DFT results

the transition state for diffusion of H into the stepped Mo(321) surface, the most weakly bound atom of an adsorbed layer of 14.4 H atoms/nm² (8 per cell), with the others left on the surface, between its most stable site on the surface and that up to 2.15 Å deep | rev-vdW-DF2 | H local-mode frequency, lower of two normal to the migration path, host frozen 1428 1/cm | higher of the two H vibrational frequencies perpendicular to the path (host atoms fixed) 1934 1/cm